Calculated properties

the transition state of the gas-phase protolysis MoO2F2 + (CH3)2NNH2 → MoO2(CH3N(CH3)NH)F + HF (singlet path) was studied in ωB97X-D3(BJ), where its incipient H–F bond distance equals 1.14 angstrom and its Mayer's bond order for the nascent hydrogen-fluorine bond equals 0.52.
the reactant-complex minimum on the gas-phase potential energy surface for the protolysis InF₃ + (CH₃)₃CNH₂ → In((CH₃)₃CNH)F₂ + HF (2S+1 = 1) was studied in ωB97X-D3(BJ), where its hydrogen–fluorine distance for the bond that the reaction forms equals 2.85 angstrom and its MBO(H–F) for the bond formed during the reaction equals 0.00.
the product complex of the gas-phase protolysis IrF6 + CH3SH → Ir(CH3S)F5 + HF (quartet) was studied in ωB97X-D3(BJ), where its hydrogen–fluorine distance for the bond that the reaction forms equals 0.96 angstrom and its MBO(H–F) for the bond formed during the reaction equals 0.88.
Within ωB97X-D3(BJ), the reaction RuOF₄(g) + SiH₂Cl₂(g) → RuO(SiHCl₂)F₃(g) + HF(g) is found to have a r(H–F) for the bond formed in the second product of 0.93 angstrom and a Mayer's bond order for the new hydrogen-fluorine bond in the second-listed product of 0.97.
the reactant complex (RC) of the protolysis TaH₂F₃(g) + H₂(g) → TaH₃F₂(g) + HF(g) (2S+1 = 1) was studied in ωB97X-D3(BJ), where its hydrogen–fluorine distance for the bond that the reaction forms equals 2.67 angstrom and its MBO(H–F) for the bond formed during the reaction equals 0.00.
the TS of the protolysis PtF₅I(g) + HI(g) → PtF₄I₂(g) + HF(g) (reaction path with spin multiplicity 3, step 2 of 2) was studied in ωB97X-D3(BJ), where its hydrogen–fluorine distance for the bond that the reaction forms equals 0.97 angstrom and its MBO(H–F) for the bond formed during the reaction equals 0.83.
Within ωB97X-D3(BJ), the transition state of the gas-phase protolysis Pt(CH3O)2F4 + CH3OH → Pt(CH3O)3F3 + HF (triplet path) is found to have an incipient H–F bond distance of 0.94 angstrom and a Mayer's bond order for the nascent hydrogen-fluorine bond of 0.92.